Calculated properties

A freestanding sheet of SnVSe<sub>4</sub> (uniaxial ΔL/L<sub>0</sub> = -2% along the in-plane direction orthogonal to a shortest lattice vector) was studied in DFT-r2SCAN (remark: doubtful), where its magnetic moment equals 0.17 μB per atom.